{"formula": "InPd4Bi3", "sg": "Imm2", "xc": "vdW-DF-cx", "density of states within about 0.4 eV of the Fermi level [states/eV per atom]": 0.496}
{"formula": "SrIrNiZn", "sg": "R3m", "xc": "r²SCAN+rVV10", "density of states within about 0.4 eV of the Fermi level [states/eV per atom]": 0.593}
{"formula": "α-dicobalt silicide", "xc": "SOGGA", "density of states within about 0.4 eV of the Fermi level [states/eV per atom]": 1.017, "spin polarisation near the Fermi level [%]": -7.30, "largest spin moment on one atom [μB]": 0.390}
{"formula": "VPd3", "sg": "Pm-3m", "case": "Y at the Pd position, 1 in 24", "xc": "DFT (PBEsol)", "density of states within about 0.4 eV of the Fermi level [states/eV per atom]": 1.030, "spin polarisation near the Fermi level [%]": 71.37, "largest spin moment on one atom [μB]": 1.574}
{"formula": "Zr3Te2Se", "sg": "Cmcm", "xc": "DFT (r2SCAN)", "density of states within about 0.4 eV of the Fermi level [states/eV per atom]": 0.456, "shear modulus (Hill average) [GPa]": 59.88, "Young's modulus (Hill average) [GPa]": 150.0, "energy of mixing from ZrTe and ZrSe in the P63/mmc structure [meV/atom]": 34.45, "Poisson's ratio (Hill average)": 0.253, "longitudinal speed of sound in a polycrystal [km/s]": 4.957}
{"formula": "HfZr2TiN4", "sg": "P3m1", "case": "neutral N-site vacancy (next to 3 Hf and 3 Zr), 32-atom cell", "xc": "DFT (r2SCAN)", "density of states within about 0.4 eV of the Fermi level [states/eV per atom]": 0.332}
{"formula": "A15 Mo3Ge", "case": "W at the Mo position, 16.7% W", "xc": "DFT-LDA", "density of states within about 0.4 eV of the Fermi level [states/eV per atom]": 0.485}
{"formula": "ZrWGe", "sg": "Pnma", "case": "neutral He interstitial defect, 24-atom cell", "xc": "DFT-LDA", "density of states within about 0.4 eV of the Fermi level [states/eV per atom]": 0.442}
{"formula": "Mg2Ni3Si", "sg": "R-3m", "case": "neutral Si antisite on the Ni site, 24-atom cell", "xc": "OFR2", "density of states within about 0.4 eV of the Fermi level [states/eV per atom]": 0.451}
{"formula": "NiAs-type aluminium arsenide", "sg": "P6_3/mmc", "case": "N at the As position, 1 in 24", "xc": "DFT (PBEsol)", "density of states within about 0.4 eV of the Fermi level [states/eV per atom]": 0.233}
{"formula": "PtAu2", "sg": "I4/mmm", "xc": "hybrid DFT (HSE06)", "density of states within about 0.4 eV of the Fermi level [states/eV per atom]": 0.323}
{"formula": "Mg6YAg4", "sg": "P-6m2", "case": "neutral Ag vacancy (9-fold site), 33-atom cell", "xc": "TPSS", "density of states within about 0.4 eV of the Fermi level [states/eV per atom]": 0.440}
{"formula": "TaMn4Rh", "sg": "F-43m", "case": "vanadium at the Mn position, 1 in 16", "xc": "DFT (r2SCAN)", "remark": "doubtful: the average over energy may be far from the value at the Fermi level itself, and can even change the other way", "density of states within about 0.4 eV of the Fermi level [states/eV per atom]": 1.095}
{"formula": "1T-ZrTe2", "sg": "P-3m1", "case": "Ti substituting for Zr, 25% Ti", "xc": "SCAN", "density of states within about 0.4 eV of the Fermi level [states/eV per atom]": 0.318}
{"formula": "Al2PAs", "sg": "R-3m", "case": "neutral As-on-P antisite, 32-atom cell", "xc": "r²SCAN+SOC", "density of states within about 0.4 eV of the Fermi level [states/eV per atom]": 0.280}
{"formula": "Y4As3Te", "sg": "P6_3/mmc", "case": "neutral As-site vacancy (site 1 of 2), 48-atom cell", "xc": "rev-vdW-DF2", "density of states within about 0.4 eV of the Fermi level [states/eV per atom]": 0.320}
{"formula": "Mg3Si2", "sg": "P4/mbm", "case": "As at the Si position, 1 in 16", "xc": "WC", "density of states within about 0.4 eV of the Fermi level [states/eV per atom]": 0.307}
{"formula": "Ba2LuIrO6", "sg": "Fm-3m", "xc": "DFT (r2SCAN)", "density of states within about 0.4 eV of the Fermi level [states/eV per atom]": 0.297, "spin polarisation near the Fermi level [%]": -90.06, "largest spin moment on one atom [μB]": 0.961}
{"formula": "La3InO3", "sg": "C2/m", "case": "neutral O-site vacancy (site 2 of 3), 28-atom cell", "xc": "hybrid DFT (HSE06)", "remark": "doubtful", "density of states within about 0.4 eV of the Fermi level [states/eV per atom]": 0.181}
{"formula": "Mg2ScPd3", "sg": "P4/mmm", "case": "neutral Pd-site vacancy (next to 4 Mg, 6 Pd and 4 Sc), 24-atom cell", "xc": "DFT-LDA", "density of states within about 0.4 eV of the Fermi level [states/eV per atom]": 0.483}
{"formula": "TaCrB4", "sg": "P6/mmm", "xc": "PBEsol+SOC", "density of states within about 0.4 eV of the Fermi level [states/eV per atom]": 0.446, "largest spin moment on one atom [μB]": 1.671, "largest orbital moment on one atom, in size [μB]": 0.011}
{"formula": "MgSc3Ni8", "sg": "Cm", "case": "Co at the Ni position (site 1 of 4), 1 in 24", "xc": "DFT (PBEsol)", "density of states within about 0.4 eV of the Fermi level [states/eV per atom]": 0.871, "spin polarisation near the Fermi level [%]": -1.79, "largest spin moment on one atom [μB]": 0.323}
{"formula": "TiRu6Al5", "sg": "C2/m", "case": "Cd substituting for Al (site 1 of 3), 1 in 15", "xc": "vdW-DF2", "density of states within about 0.4 eV of the Fermi level [states/eV per atom]": 0.777}
{"formula": "Fe2Co5Ge", "sg": "Pbam", "case": "Si at the Ge position, 1 in 4", "xc": "hybrid DFT (HSE06)", "remark": "doubtful: the cell isn't fully relaxed", "density of states within about 0.4 eV of the Fermi level [states/eV per atom]": 0.291, "spin polarisation near the Fermi level [%]": -26.12, "net spin moment of the cell [μB]": 61.49, "largest spin moment on one atom [μB]": 3.317}